DFT (PBEsol) run on Hf2Mn3Ga (10-10) [P63/mmc, No. 194], 12.7 Å film finished: density of states within about 0.2 eV of the Fermi level = 0.963 states/eV per atom, spin polarisation near the Fermi level = 4.06 %, largest spin moment on one atom = 3.095 μB
r2SCAN meta-GGA run on HfTiVSe6 [Cm], sheet, 1 layer finished: work function = 5.8 eV
r2SCAN meta-GGA run on AgGaTe2 [P-4m2, No. 115], Mg_Ag defect, 1 in 8 finished: substitution energy = -1.0 eV
MACE-MPA-0 (machine-learned potential) run on V2Pt3 [I4/mmm, No. 139] finished: volume = 15 Å³ per atom
HISS+SOC run on Ca2CdAsBi [Cmc21], (100) surface, 4.5 Å film finished: calculated band gap = 0.6 eV
BEEF-vdW run on ScGe2 (100) [Cmcm, No. 63], 7.7 Å film finished: density of states within about 0.2 eV of the Fermi level = 0.596 states/eV per atom
r2SCAN meta-GGA run on InNbO4 [P2/c, No. 13], Cr_In defect, 1 in 4 finished: net spin moment of the cell = 3 μB, largest spin moment on one atom = 2.590 μB
SevenNet-l3i5 (machine-learned potential) run on Y4PdCu2Zn [R-3m, No. 166] (remark: without LO-TO splitting) finished: highest zone-center phonon = 160 cm⁻¹
r2SCAN meta-GGA run on MgZn2Se2Te [P3m1, No. 156], V_Te[0] defect (next to 3 Mg and 1 Zn), 48-atom cell, from the pure elements finished: formation energy = 3.0 eV
DFT (PBEsol) run on Ag2ZnIn [I4/mmm, No. 139] finished: volume = 17 Å³ per atom
HSEsol run on Ca2PbSnO6 [P21/c], (010) surface, 11.6 Å film finished: calculated smallest direct gap = 2.325 eV
PET-OMat-S (machine-learned potential) run on HfTiMoPd [P4mm, No. 99], V_Mo[0] defect, 32-atom cell, from the pure elements finished: formation energy = 2.1 eV
HSE06 hybrid DFT run on PbCl2-type EuCl2, V_Cl[0] defect (3-fold site), 24-atom cell, Eu-rich (remark: doubtful: it includes the strain energy of another functional's geometry) finished: formation energy = 0.5 eV
HSE06 hybrid DFT run on LaYZn2In2 [P-3m1], (11-20) surface, 4.6 Å film (remark: doubtful: it includes the strain energy of another functional's geometry) finished: surface energy = 1.1 J/m²
r2SCAN+D3(BJ) run on CaNbB4 [P6/mmm] finished: density of states within about 0.2 eV of the Fermi level = 0.308 states/eV per atom
DFT (PBEsol) run on Au3Ag8 (100) [C2/m, No. 12], 8.7 Å film finished: work function = 4.4 eV